First-principles data

Te(Si)-Te(Si) in c-silicon (charge +1, spin 1/2, about C3v symmetry, nucleus: Si with 4 Si at 2.35 to 2.36 Å, 4.49 Å from the atom with the most spin, mean of 3 alike) was studied in DD-PBE0 on HSE06 geometries (remark: probably depends on the cell's size; the isotropic part lacks core polarization), where its isotropic ²⁹Si hyperfine coupling a equals -19.0 MHz and its axial ²⁹Si hyperfine coupling b (A∥ = a + 2b) equals -0.21 MHz.